Computed values

triclinic nickel metavanadate | HSE | phonon mean free path at 50% cumulative lattice thermal conductivity at room temperature (BTE, HSE06): 24.4 nm | fractional four-phonon scattering rate Γ<sub>4</sub>/Γ<sub>tot</sub> of heat-carrying phonons at room temperature from the HSE06 Boltzmann transport equation (BTE): 7.9 % | relative increase in HSE06 κ<sub>ph</sub> at room temperature with all elements monoisotopic: 0.28 %
warwickite MgScO<sub>4</sub>B | HSE | phonon mean free path at 50% cumulative lattice thermal conductivity at room temperature (BTE, HSE06): 18.1 nm | HSE06-BTE average κ<sub>lat</sub> at room temperature with no isotope scattering: 5.38 W/m-K | fractional four-phonon scattering rate Γ<sub>4</sub>/Γ<sub>tot</sub> of heat-carrying phonons at room temperature from the HSE06 Boltzmann transport equation (BTE): 13.5 %
orthorhombic vanadium(III) oxyfluoride (VOF) [Pmn2<sub>1</sub>, #31] | HSE | phonon mean free path at 50% cumulative lattice thermal conductivity at room temperature (BTE, HSE06): 26.6 nm | fractional four-phonon scattering rate Γ<sub>4</sub>/Γ<sub>tot</sub> of heat-carrying phonons at room temperature from the HSE06 Boltzmann transport equation (BTE): 4.2 %
ZnMnF6 [R-3] | HSE | phonon mean free path at 50% cumulative lattice thermal conductivity at room temperature (BTE, HSE06): 12.3 nm | fractional four-phonon scattering rate Γ<sub>4</sub>/Γ<sub>tot</sub> of heat-carrying phonons at room temperature from the HSE06 Boltzmann transport equation (BTE): 20.7 %
monoclinic NbCoLaCaO<sub>6</sub> [Pc, #7] | HSE | phonon mean free path at 50% cumulative lattice thermal conductivity at room temperature (BTE, HSE06): 31.0 nm | fractional four-phonon scattering rate Γ<sub>4</sub>/Γ<sub>tot</sub> of heat-carrying phonons at room temperature from the HSE06 Boltzmann transport equation (BTE): 6.8 %